{"formula": "LiBa24Sb6I29", "sg": "P1", "xc": "HSEsol", "formation energy [eV/atom]": -1.78}
{"formula": "Ti12N", "sg": "P-31m", "xc": "r²SCAN", "formation energy [eV/atom]": -0.32}
{"formula": "Bi1 O3 Rh1", "sg": "R3̄, rhombohedral", "xc": "HSE06+D3", "formation energy [eV/atom]": -0.95}
{"formula": "Ba1 Pt4 Tb1", "sg": "F4̄3m, cubic", "xc": "r²SCAN", "formation energy [eV/atom]": -0.93}
{"formula": "Y4TiGe3O14", "sg": "R-3m", "xc": "r²SCAN", "formation energy [eV/atom]": -3.05}
{"formula": "CsLi4BaSrLaAl12N16", "sg": "I-4", "xc": "r²SCAN", "formation energy [eV/atom]": -1.30}
{"formula": "TlHo3(AsO4)4", "sg": "Pmmn", "xc": "r2SCAN+rVV10", "formation energy [eV/atom]": -2.32}
{"formula": "Al1 Ni2 O6 Rb1", "sg": "R3̄, rhombohedral", "xc": "r2SCAN+U", "formation energy [eV/atom]": -1.67}
{"formula": "As2 Ca1 Zn2", "sg": "P3̄m1, trigonal", "xc": "r2SCAN+rVV10", "formation energy [eV/atom]": -0.80}
{"formula": "Al4 C9 Hf12", "sg": "C2/m, monoclinic", "xc": "r²SCAN", "formation energy [eV/atom]": -0.93}
{"formula": "Ag19 Te2", "sg": "P4̄m2, tetragonal", "xc": "r2SCAN+rVV10", "formation energy [eV/atom]": 0.02}
{"formula": "RbK2Tl2In2I7", "sg": "R-3m", "xc": "HSE", "formation energy [eV/atom]": -1.06}
{"formula": "B3 Hf2 Hg2", "sg": "P3̄m1, trigonal", "xc": "r²SCAN", "formation energy [eV/atom]": -0.68}
{"formula": "Cu16 In1 P1 Se24 Sn8 Te7 Zn7", "sg": "Cm, monoclinic", "xc": "HSEsol", "formation energy [eV/atom]": -0.45}
{"formula": "As1 Sb1", "sg": "R3m, rhombohedral", "xc": "r2SCAN+D4", "formation energy [eV/atom]": -0.01}
{"formula": "Al1 Bi1 O6 Te1", "sg": "P312, trigonal", "xc": "r²SCAN", "formation energy [eV/atom]": -1.83}
{"formula": "Mn7Co16OsSi8", "sg": "Fm-3m", "xc": "r²SCAN", "formation energy [eV/atom]": -0.43}
{"formula": "Lu2 Mg3 O6", "sg": "C2/c, monoclinic", "xc": "r²SCAN", "formation energy [eV/atom]": -3.24}
{"formula": "Cu4 Li1 Mg1", "sg": "F4̄3m, cubic", "xc": "GGA-PBEsol", "formation energy [eV/atom]": -0.09}
{"formula": "ThNi2P2", "sg": "Pnma", "xc": "r²SCAN", "formation energy [eV/atom]": -1.12}
{"formula": "Be4 N4 Ti1", "sg": "P2/c, monoclinic", "case": "NM calculation", "xc": "r²SCAN", "formation energy [eV/atom]": -1.20}
{"formula": "CaSnN2", "sg": "R-3m", "xc": "r2SCAN+rVV10", "formation energy [eV/atom]": -0.70}
{"formula": "Co9 Fe5 Ni1 Si5", "sg": "P2₁, monoclinic", "xc": "r²SCAN", "formation energy [eV/atom]": -0.39}
{"formula": "Ca2CuAlO4", "sg": "P4/mmm", "xc": "r²SCAN", "formation energy [eV/atom]": -2.70}